Computed values

When MgGeN2 (No. 156) (-0.8% [0001] uniaxial strain) is calculated with PW91, the energy relative to the unstrained structure is 0.608 meV atom⁻¹ and the uniaxial stress σ (positive in tension) is -1.941 GPa.
When MoW3O12 (No. 65) (shear strain of +6.75% between the [001] and [100] directions) is calculated with DFT (LDA), the energy relative to the unstrained structure is 13.06 meV atom⁻¹ and the shear stress is 4.592 GPa.